First-principles data

DFT-PBEsol run on NiFe2ZnN (space group P4/mmm) finished: formation energy = -0.21 eV per atom
mBEEF run on ordered Ta1.5Nb1.5C2 (space group Amm2) finished: formation energy = -0.16 eV per atom
PBEsol+D3 run on Cu2CdSiS2Se2 (space group Fmm2) finished: volume = 20.1 Å³ per atom
DFT (r2SCAN) run on In2GaBi3 (space group I-4m2) (remark: without LO-TO splitting) finished: highest zone-center phonon frequency = 177 cm⁻¹
PET-OMAD-S (machine-learned potential) run on ordered CsCaAs0.5P0.5 (space group P4mm) finished: volume = 34.6 Å³ per atom
DFT-PBEsol run on KB2AsO6 (space group R-3) (remark: doubtful) finished: hole mass (harmonic mean over directions) = 3.077 m_e
r²SCAN0+SOC run on weberite-type La3TaO7, -3% strain along [010], no Poisson relaxation finished: calculated smallest direct gap = 5.959 eV [experimental value: unstrained La3TaO7 (orthorhombic weberite, Cmcm): band gap 4.6 eV]
MACE-MPA-0 (machine-learned potential) run on Zn5S4Te (space group P3m1) finished: formation energy = -0.71 eV per atom
DFT-PBEsol run on RbLiSnCl6 (space group P312), at p = 1 GPa finished: lowest optical phonon at the zone centre (negative if imaginary) = 44.76 cm⁻¹, mean electronic relative permittivity = 2.844, long-wavelength refractive index (mean over directions) = 1.686, birefringence (extraordinary less ordinary index) = -0.088
BEEF-vdW run on Fr2MoCuI6 (space group Fm-3m) (remark: not the ground state) finished: largest spin moment on one atom = 2.553 μB
SevenNet-0 (machine-learned potential) run on Ti4Zn3 (space group P6/mmm) finished: lowest optical phonon at the zone centre (negative if imaginary) = 106.5 cm⁻¹
DFT (r2SCAN) run on Sn2AsS (space group R-3m), -3.6% strain along [11-20], no Poisson relaxation (remark: without LO-TO splitting) finished: highest zone-center phonon frequency = 173 cm⁻¹